First-principles data

gaseous SiH3(OAc), name: (acetato)silane | r2SCAN-D4//ωB97X-D3(BJ) (remark: not checked against measurements) | vertical IP 10.39 eV | AIE (cation is a loosely bound fragment complex) 9.72 eV
pristine NiSi(010) in the Pnma setting with b as the smallest lattice parameter, C atom (in C4H10Al; bonded to 2 H, C and Al) of reacted AlEt3 (split into C4H10Al (on Ni) and C2H5 (on Si)), adsorption density 0.89 nm⁻² | RPBE ΔSCF on r2SCAN+rVV10 geometries (remark: its lab check passed, but had no case like this; the thin slab distorts; the surface is metastable, as it has a lower form; other products may be lower) | C 1s BE (vs. EF, one-point calibration to experiment) 283.74 eV
α-cristobalite SiO2(101) with 4.9 Q³ silanols/nm², O atom (in a molecule with no bond to the surface; bonded to H and C; accepting 2 H bonds from O, donating an H bond to O) of intact adsorbed EtOH, adsorption density 0.61 nm⁻² | r2SCAN+rVV10 | d(O–H) 0.98 Å | d(O–C) 1.44 Å | length of the shortest hydrogen bond accepted from O (H to acceptor) 1.72 Å | H···A contact length of the donated hydrogen bond (A = O) 1.83 Å | vertical distance above the highest heavy atom of the adsorbate-free surface 1.2 Å
RuO2 + I⁻ channel of DEA to gaseous RuO2I | ωB97M-V//ωB97X-D3(BJ) (remark: not checked against measurements; unsure, as CCSD(T) disagrees) | thermochemical onset at 0 K -1.04 eV